DFT results

[rev-vdW-DF2] BaBi3 (Pm-3m, No. 221) (remark: doubtful: it includes the strain energy of another functional's geometry): ΔE_f = -0.5 eV atom⁻¹
[MS-PBEl] La2AgSi2 (C2/m) (remark: doubtful: it includes the strain energy of another functional's geometry): ΔE_f = -0.6 eV atom⁻¹
[r2SCAN meta-GGA] AgNb3O8 (Cm): ΔE_f = -2.5 eV atom⁻¹
[HSE06 hybrid DFT] SrMg2Sn2 (P4/nmm, No. 129) (remark: doubtful: it includes the strain energy of another functional's geometry): ΔE_f = -0.5 eV atom⁻¹
[DFT (PBEsol)] CsLiTeBr6 (P312): ΔE_f = -1.1 eV atom⁻¹
[r2SCAN meta-GGA] Cr4Ru (I4/m, No. 87) (remark: doubtful: the reference from which the result counts may be unsound): ΔE_f = 0.3 eV atom⁻¹
[DFT (PBEsol)] Cu9AlIn2 (Immm, No. 71): ΔE_f = 0.0 eV atom⁻¹
[PET-MAD-S 1.6 (machine-learned potential)] Ir3PtAl4 (P4/mmm): ΔE_f = -1.0 eV atom⁻¹
[RPA@r2SCAN] SrCaTi2F12 (R-3m, No. 166): ΔE_f = -3.7 eV atom⁻¹
[HSE06+D3(BJ)] V3S2 (I4/mmm), sheet, 1 layer (remark: doubtful: it includes the strain energy of another functional's geometry): ΔE_f = -0.7 eV atom⁻¹
[DFT (PBEsol)] Zr4C2NO (Cmmm): ΔE_f = -1.7 eV atom⁻¹
[r2SCAN+rVV10] Fe2Si3Ge5As3P5 (P1, No. 1) (remark: doubtful: it includes the strain energy of another functional's geometry): ΔE_f = -0.1 eV atom⁻¹